Computed values

| crystal | space group | functional | remark | result |
|---|---|---|---|---|
| ordered Hf0.5Zr0.5Cr2 | P-3m1 | MACE-MPA-0 (machine-learned potential) | - | elastic stiffness coefficient c44 35.18 GPa; Poisson's ratio (Voigt–Reuss–Hill average) 0.390; longitudinal wave speed c_L in a polycrystal 5.322 km/s; transverse sound velocity v_t of the polycrystalline aggregate 2.262 km/s; Debye temperature from elastic constants 307.4 K |
| Y2Pd3ZnSi4 | P-4m2 | MACE-MPA-0 (machine-learned potential) | - | elastic stiffness coefficient c44 55.07 GPa; Poisson's ratio (Voigt–Reuss–Hill average) 0.343; longitudinal wave speed c_L in a polycrystal 5.229 km/s; transverse sound velocity v_t of the polycrystalline aggregate 2.555 km/s; Debye temperature from elastic constants 329.8 K |
| InGa2Al3As6 | R3 | PET-MAD-S 1.6+D3(BJ) (machine-learned potential) | - | elastic stiffness coefficient c44 29.76 GPa; Poisson's ratio (Voigt–Reuss–Hill average) 0.265; estimated Vickers hardness (empirical correlation) 5.626 GPa; longitudinal wave speed c_L in a polycrystal 5.012 km/s; transverse sound velocity v_t of the polycrystalline aggregate 2.833 km/s; Debye temperature from elastic constants 328.0 K |
| Ru2Co2Cu | I4mm | r²SCAN | doubtful | elastic stiffness coefficient c44 159.4 GPa; Poisson's ratio (Voigt–Reuss–Hill average) 0.304; longitudinal wave speed c_L in a polycrystal 5.708 km/s; transverse sound velocity v_t of the polycrystalline aggregate 3.029 km/s; Debye temperature from elastic constants 438.0 K |
| NbRu2Ni | P4/mmm | SevenNet-0 (machine-learned potential) | - | elastic stiffness coefficient c44 19.96 GPa; Poisson's ratio (Voigt–Reuss–Hill average) 0.436; longitudinal wave speed c_L in a polycrystal 5.107 km/s; transverse sound velocity v_t of the polycrystalline aggregate 1.718 km/s; Debye temperature from elastic constants 240.5 K |
| Ga2Al2As3Sb | P3m1 | GGA-PBEsol | - | elastic stiffness coefficient c44 29.50 GPa; Poisson's ratio (Voigt–Reuss–Hill average) 0.266; estimated Vickers hardness (empirical correlation) 5.439 GPa; longitudinal wave speed c_L in a polycrystal 4.934 km/s; transverse sound velocity v_t of the polycrystalline aggregate 2.786 km/s; Debye temperature from elastic constants 319.2 K |
| Ba6SiGeO2 | P4/mmm | SevenNet-l3i5 (machine-learned potential) | - | elastic stiffness coefficient c44 14.65 GPa; Poisson's ratio (Voigt–Reuss–Hill average) 0.319; longitudinal wave speed c_L in a polycrystal 3.496 km/s; transverse sound velocity v_t of the polycrystalline aggregate 1.802 km/s; Debye temperature from elastic constants 188.5 K |
| Zr3TaV8 | R3m | SevenNet-0 (machine-learned potential) | - | elastic stiffness coefficient c44 13.75 GPa; Poisson's ratio (Voigt–Reuss–Hill average) 0.455; longitudinal wave speed c_L in a polycrystal 4.934 km/s; transverse sound velocity v_t of the polycrystalline aggregate 1.424 km/s; Debye temperature from elastic constants 191.1 K |
| CrVZrN3 | P3m1 | GGA-PBEsol | - | elastic stiffness coefficient c44 181.7 GPa; Poisson's ratio (Voigt–Reuss–Hill average) 0.259; longitudinal wave speed c_L in a polycrystal 8.433 km/s; transverse sound velocity v_t of the polycrystalline aggregate 4.809 km/s; Debye temperature from elastic constants 750.5 K |
| HgMg3S3Te | R3m | PET-OMat-S (machine-learned potential) | - | elastic stiffness coefficient c44 12.90 GPa; Poisson's ratio (Voigt–Reuss–Hill average) 0.358; longitudinal wave speed c_L in a polycrystal 4.079 km/s; transverse sound velocity v_t of the polycrystalline aggregate 1.916 km/s; Debye temperature from elastic constants 216.1 K |
| ScPt2Si2 | I4/mmm | MACE-MPA-0 (machine-learned potential) | - | elastic stiffness coefficient c44 51.34 GPa; Poisson's ratio (Voigt–Reuss–Hill average) 0.429; longitudinal wave speed c_L in a polycrystal 4.353 km/s; transverse sound velocity v_t of the polycrystalline aggregate 1.538 km/s; Debye temperature from elastic constants 205.5 K |
| MgZn6S6Se | R3m | PET-OMat-S+D3(BJ) (machine-learned potential) | - | elastic stiffness coefficient c44 24.05 GPa; Poisson's ratio (Voigt–Reuss–Hill average) 0.319; longitudinal wave speed c_L in a polycrystal 5.236 km/s; transverse sound velocity v_t of the polycrystalline aggregate 2.700 km/s; Debye temperature from elastic constants 330.0 K |